According to r2SCAN, the C_Si–O_i pair in alpha-quartz SiO2 has a donor level (0/+1) above Ev of 0.94 eV.
At the r2SCAN level, SrSiTeO6 (11-20) [P312, trigonal] (O-terminated, with O and O beneath, from the bulk band edges) shows a CBM depth below vacuum of 3.74 eV.
According to r2SCAN, BaAl4O7 (100) [Pnma, orthorhombic] (terminated by 2 O, with BaAl2O beneath) has a surface energy σ of 1.41 J/m^2.
At the r²SCAN+U level, the (11-1) surface of TaWO5 [C2/c] (ending in half a plane of W over O) shows a surface energy σ of 0.92 J/m^2.
At the HSE06 level, Sr2Cu2ZrSe5 (20-1) [C2/m, monoclinic] (terminated by a half layer of ZrSe2, with Cu beneath, from the bulk band edges) shows a VBM depth below vacuum of 5.80 eV.
According to r2SCAN, Ba3Al2SnSi (011) [Imm2, orthorhombic] (Ba-terminated, with Ba and Si beneath and, on the other side, Ba-terminated, with Sn beneath) has an avg. surface energy γs of 0.77 J/m^2 and an average of the principal surface stresses (mean of both faces, tension positive) of 0.6 N/m.
At the r²SCAN with HSE06 band edges level, the Li_Ag defect in AgCoO2 [P6_3/mmc, hexagonal] (2a (0, 0, 0), allowed μi giving the lowest defect ΔHf) shows an energy of formation for net charge 0 with the electron chemical potential at the VBM of 1.32 eV.
At the r2SCAN level, the (010) surface of CdZn2S3 [Cc] (ending in CdZnS over S, from the bulk band edges) shows a CBM depth below vacuum of 4.05 eV.
At the HSE06 level, the H_i defect in Ba4La3F17 [P1, triclinic] (remark: further charges may be stable) shows a transition level (-1/+1) above Ev of 4.90 eV and a transition level (-1/+1) below Ec of 3.38 eV.
According to r2SCAN, pyrite-type GeN2 (110) (N-terminated, with Ge2N2 beneath) has an outward shift δz of outer N atoms with respect to mid-slab of 0.07 Å.
According to r²SCAN with HSE06 band edges, the Fe_Li defect in Li5AlO4 [Pbca, orthorhombic] (8c site (0.17, 0.62, 0.61)) has a double donor level (+1/+2) above Ev of 1.91 eV, a double donor level (+1/+2) below Ec of 4.72 eV, a donor level (0/+1) above Ev of 4.53 eV, a donor level (0/+1) below Ec of 2.10 eV, an acceptor level (-1/0) above Ev of 6.01 eV and an acceptor level (-1/0) below Ec of 0.62 eV.
At the r2SCAN level, Sc2CrB6 (110) [Pbam, orthorhombic] (B-terminated, with ScCrB beneath and, on the other side, ScB-terminated, with B beneath) shows an avg. surface energy γs of 3.27 J/m^2 and an average of the principal surface stresses (mean of both faces, tension positive) of 1.3 N/m.
At the r²SCAN with HSE06 band edges level, Ge vacancy in BeGeAs2 [I-42d] (in the growth that favours it most) (remark: further charges may be stable) shows a defect formation energy with EF halfway between the VBM and CBM of 1.97 eV.
According to r2SCAN, the Va_Cu⁰ defect in ZrCu12 [I4/mmm, tetragonal] (Wyckoff position 8f (0.25, 0.25, 0.25), in the Cu-rich limit) has an unrelaxed defect formation energy of 1.11 eV and a ΔM_tot of 0.0 μB.
At the HSE06 level, the Zn_Cu–Zn_Cu pair in Cu2O [Pn-3m, cubic] (remark: the host may rearrange around Zn_Cu–Zn_Cu(-1)) shows an E_bind (Zn_Cu⁻¹ + Zn_Cu⁰ -> (Zn_Cu-Zn_Cu)⁻¹, energy cost of separating the pair) of 1.00 eV.
According to r²SCAN with HSE06 band edges, the Va_O defect in hexagonal Li2O2 (μi fixed by the host's decomposition phases) has an energy of formation for net charge 0 with the electron chemical potential at the VBM of 0.66 eV.